First-principles data

Compound; Space group; Case; Functional; Result; experiment
LuAgCuAl; F-43m; -; DFT (r2SCAN); "density ρ 8.926 g/cm^3; average nearest-neighbor distance 2.825 Å; lattice constant a 6.525 Å; average of the 8 shortest interatomic distances from the Lu site 2.825 Å"; -
tungsten monocarbide; P6_3/mmc; -; DFT (r2SCAN); "density ρ 15.46 g/cm^3; average nearest-neighbor distance 2.186 Å; lattice constant a 2.990 Å; cell length c 10.87 Å; average of the 6 shortest interatomic distances from the C site 2.197 Å"; WC (P-6m2): density 15.77 g/cm³ (X-ray)
zinc tin trioxide; R32; -; DFT (r2SCAN); "density ρ 6.779 g/cm^3; average nearest-neighbor distance 2.026 Å; lattice constant a 5.264 Å; cell length c 14.22 Å; average of the 6 shortest interatomic distances from the Sn site 2.082 Å"; -
Sr2AuCd3; Imm2; -; DFT (r2SCAN); "density ρ 6.883 g/cm^3; average nearest-neighbor distance 3.038 Å; lattice constant a 4.929 Å; lattice constant b 8.156 Å; cell length c 8.514 Å; average of the 3 shortest interatomic distances from the Cd site 2.849 Å"; -
CaZr2Mo; P4/mmm; -; DFT (r2SCAN); "density ρ 5.209 g/cm^3; average nearest-neighbor distance 2.972 Å; lattice constant a 3.382 Å; cell length c 8.875 Å; average of the 14 shortest interatomic distances from the Ca site 3.754 Å"; -
NiCu; Pm-3m; -; DFT (PBEsol); "density ρ 9.396 g/cm^3; average nearest-neighbor distance 2.412 Å; lattice constant a 2.785 Å; average of the 8 shortest interatomic distances from the Cu site 2.412 Å"; -
Ag3Co3Al; R3m; -; DFT (PBEsol); "density ρ 9.217 g/cm^3; average nearest-neighbor distance 2.591 Å; lattice constant a 2.699 Å; cell length c 45.19 Å; average of the 12 shortest interatomic distances from the Co site 2.658 Å"; -
Ce2S2Cl5; Cmmm; -; DFT (PBEsol); "density ρ 2.866 g/cm^3; average nearest-neighbor distance 2.680 Å; lattice constant a 8.398 Å; lattice constant b 13.71 Å; cell length c 5.253 Å; average of the 2 shortest interatomic distances from the S site 2.629 Å"; -
Ta3WAs4; Cm; -; DFT (r2SCAN); "density ρ 12.19 g/cm^3; average nearest-neighbor distance 2.559 Å; lattice constant a 12.41 Å; lattice constant b 7.032 Å; cell length c 8.909 Å; angle β between the conventional lattice vectors a and c 134.0 deg"; -
Ir2Ge3; C2/c; -; DFT (r2SCAN); "density ρ 11.33 g/cm^3; average nearest-neighbor distance 2.414 Å; lattice constant a 11.23 Å; lattice constant b 5.540 Å; cell length c 6.885 Å; angle β between the conventional lattice vectors a and c 124.5 deg"; -
tetrafluorogermane; I-43m; -; HSE06+D3; density ρ 3.006 g/cm^3; density 3.148 g/cm³ (solid)
YRu2Zn3; P6/mmm; -; DFT (r2SCAN); "density ρ 8.234 g/cm^3; average nearest-neighbor distance 2.653 Å; lattice constant a 5.160 Å; cell length c 4.260 Å; average of the 6 shortest interatomic distances from the Ru site 2.599 Å"; -
LiCd2GaSe3S; P1; -; hybrid DFT (HSE06); "density ρ 4.670 g/cm^3; average nearest-neighbor distance 2.433 Å; lattice constant a 7.124 Å; lattice constant b 7.132 Å; cell length c 8.408 Å"; -
V2Au3; I4/mmm; -; DFT (r2SCAN); "density ρ 14.62 g/cm^3; average nearest-neighbor distance 2.750 Å; lattice constant a 2.803 Å; cell length c 20.03 Å; average of the 12 shortest interatomic distances from the V site 2.779 Å"; -
Mg4Pb3S6Se; R3m; -; hybrid DFT (HSE06); "density ρ 4.214 g/cm^3; average nearest-neighbor distance 2.568 Å; lattice constant a 4.125 Å; cell length c 79.42 Å; average of the 4 shortest interatomic distances from the Pb site 2.853 Å"; -
Hf2Zr2C2SeS; P-6m2; P-6m2 order with 37% unlike pairs; DFT (r2SCAN); "density ρ 8.936 g/cm^3; average nearest-neighbor distance 2.410 Å; lattice constant a 3.428 Å; cell length c 24.63 Å"; -
CrMn2Cu; Fm-3m; -; DFT (r2SCAN); "density ρ 6.965 g/cm^3; average nearest-neighbor distance 2.594 Å; lattice constant a 5.990 Å; average of the 8 shortest interatomic distances from the Cu site 2.594 Å"; -
NiAl2; Fm-3m; -; DFT (PBEsol); "density ρ 4.173 g/cm^3; average nearest-neighbor distance 2.442 Å; lattice constant a 5.639 Å; average of the 8 shortest interatomic distances from the Ni site 2.442 Å"; -
CaPbTeO6; P312; -; DFT (r2SCAN); "density ρ 6.175 g/cm^3; average nearest-neighbor distance 2.016 Å; lattice constant a 5.423 Å; cell length c 4.972 Å; average of the 6 shortest interatomic distances from the Ca site 2.412 Å"; -
lithium hexachloroniobate; R-3; -; DFT (PBEsol); "density ρ 2.797 g/cm^3; average nearest-neighbor distance 2.378 Å; lattice constant a 6.191 Å; cell length c 16.77 Å; average of the 2 shortest interatomic distances from the Cl site 2.455 Å"; -
LuZrBi; P4/nmm; -; DFT (PBEsol); "density ρ 10.59 g/cm^3; average nearest-neighbor distance 3.068 Å; lattice constant a 4.293 Å; cell length c 8.083 Å; average of the 5 shortest interatomic distances from the Lu site 3.087 Å"; -
Sc3Al; Pm-3m; -; DFT (PBEsol); "density ρ 3.210 g/cm^3; average nearest-neighbor distance 3.093 Å; lattice constant a 4.375 Å; average Sc-site bond length (first coordination sphere) 3.093 Å"; -
Fe2Si8As3P5; P1; ordering with P1 symmetry, 42% of pairs unlike; hybrid DFT (HSE06); "density ρ 4.007 g/cm^3; average nearest-neighbor distance 2.261 Å; lattice constant a 6.111 Å; lattice constant b 6.290 Å; cell length c 8.625 Å"; -
Al7N2P2Sb3; R3m; -; DFT (r2SCAN); "density ρ 3.659 g/cm^3; average nearest-neighbor distance 2.260 Å; lattice constant a 3.869 Å; cell length c 67.63 Å; average Al-site bond length (first coordination sphere) 2.404 Å"; -